LDA on r²SCAN+rVV10 geometries predicts that a shorted capacitor of polar (Pca21) Hf0.5Zr0.5O2 (001) between Mo(110) electrodes (8 cation planes thick, ordered alloy, bcc Mo strained to fit the film, abrupt single-domain model, polarization counted from cubic fluorite, with La in place of all the outermost cations and 1/2 O removed for each outermost cation at its top interface, at the bottom electrode) (remark: the same calculation in r2SCAN+rVV10 missed its lab check; includes any change in the interface's bonding) has a Φn(P away from electrode) − Φn(P toward electrode) of 0.14 eV.
r²SCAN+rVV10 predicts that tetragonal-phase (P4mm) PbTiO3(001) with RuO2-terminated SrRuO3(001) top and bottom contacts shorted together (21 cation-containing layers, PbO facing the electrodes, cubic SrRuO3 perovskite strained into registry with the film, atomically abrupt, monodomain) (remark: this method missed its lab check; carriers spilled into the film in r2SCAN+rVV10, so barriers and fields reflect a pinned band edge, not the interface; includes any change in the interface's bonding) has a Φn(P away from electrode) − Φn(P toward electrode) of 1.41 eV, an n-type SBH difference between polarization states (away from minus toward the electrode, scaled to large film thickness) of 1.77 eV and an effective interfacial screening length of 0.085 angstrom.
PBEsol on r²SCAN+rVV10 geometries predicts that an orthorhombic (Pca2_1) Hf0.5Zr0.5O2(111) ferroelectric capacitor with Ru(0001) electrodes at zero bias (6 cation planes thick, ordered alloy, hcp Ru strained to fit the film, abrupt single-domain model, polarization counted from cubic fluorite, with 1/4 O removed for each outermost cation at its top interface, at the top electrode) (remark: the same calculation in r2SCAN+rVV10 missed its lab check; includes any change in the interface's bonding) has a Φn(P away from electrode) − Φn(P toward electrode) of -0.18 eV.
TASK on r²SCAN+rVV10 geometries gives a shorted capacitor of polar (Pca21) Hf0.5Zr0.5O2 (111) between Au(111) electrodes (6 cation planes thick, ordered alloy, fcc Au strained to fit the film, abrupt single-domain model, polarization counted from cubic fluorite) (remark: the same calculation in r2SCAN+rVV10 missed its lab check; the electrode is strained by up to 7.2%; an electrode reconstructed; includes any change in the interface's bonding) a Φn(P away from electrode) − Φn(P toward electrode) of 0.44 eV.
PBEsol with a finer k-mesh on r²SCAN+rVV10 geometries predicts that a short-circuited TaN(111)/Al0.75Sc0.25N(0001)/TaN(111) capacitor with a wurtzite film and Ta-terminated electrodes (8-cation-plane alloy slab with ordered zigzag chains of the minor cation, TaN in the NaCl structure epitaxially strained to the slab, atomically abrupt contacts, no domain walls) (remark: the same calculation in r2SCAN+rVV10 missed its lab check; an electrode reconstructed; includes any change in the interface's bonding) has a Φn(P away from electrode) − Φn(P toward electrode) of -0.20 eV.
LDA on r²SCAN+rVV10 geometries predicts that (0001)-oriented wurtzite-type Al0.67Sc0.33N between Ti(0001) electrodes at zero bias (single-domain film of 8 cation layers, zigzag-chain ordering of the minority cation, hcp Ti coherently strained to the film) (remark: the same calculation in r2SCAN+rVV10 missed its lab check; an electrode reconstructed; an interface reacted; includes any change in the interface's bonding) has a Φn(P away from electrode) − Φn(P toward electrode) of -0.20 eV.
PBEsol on r²SCAN+rVV10 geometries predicts that a short-circuited TaC(111)/AlN(0001)/TaC(111) capacitor with a wurtzite film and Ta-terminated electrodes (film: 8 cation layers, single domain, electrodes: cubic (B1) TaC strained to film, interfaces: abrupt) (remark: the same calculation in r2SCAN+rVV10 missed its lab check; includes any change in the interface's bonding) has a Φn(P away from electrode) − Φn(P toward electrode) of 0.79 eV.
PBEsol with a finer k-mesh on r²SCAN+rVV10 geometries predicts that a short-circuited NbN(111)/AlN(0001)/NbN(111) capacitor with a wurtzite film and N-terminated electrodes (film: 8 cation layers, single domain, electrodes: cubic (B1) NbN strained to film, interfaces: abrupt) (remark: the same calculation in r2SCAN+rVV10 missed its lab check; an electrode reconstructed; includes any change in the interface's bonding) has a Φn(P away from electrode) − Φn(P toward electrode) of 0.79 eV.